Computed values

ZrGaSe (P4/nmm), neutral Ga interstitial, 24-atom cell by hybrid DFT (HSE06) => DOS within ~0.4 eV of E$_F$ 0.190 states/eV per atom